Computed values

According to HSE06, a nearest-neighbor N$_{O}$–Ga$_{Si}$ pair in alpha-quartz silicon(IV) oxide (P3$_{2}$21) (charge 0, spin 1, about C1 symmetry) (remark: such values missed their lab check; not corrected for spin contamination; values under 150 MHz may be the supercell's) has a zero-field splitting D (spin-spin part only) of 50732 MHz and a size of the zero-field splitting E (spin-spin part only) of 73 MHz.
According to DD-PBE0 on HSE06 geometries, a nearest-neighbor V$_{Si}$–P$_{Si}$ pair in 4H-carborundum (4H polytype, charge -1, spin 1, on the hexagonal site of Si and the quasi-cubic site of Si, about Cs symmetry) (remark: such values missed their lab check; not corrected for spin contamination) has a zero-field splitting D (spin-spin part only) of 1818 MHz and a size of the zero-field splitting E (spin-spin part only) of 292 MHz.
At the DD-PBE0 on HSE06 geometries level, a nearest-neighbor V$_{C}$–O$_{C}$ pair in cubic diamond (carbon) (charge -1, spin 3/2, about Cs symmetry) (remark: such values missed their lab check; the ground state is unsure; not corrected for spin contamination) shows a zero-field splitting D (spin-spin part only) of -1228 MHz and a size of the zero-field splitting E (spin-spin part only) of 239 MHz.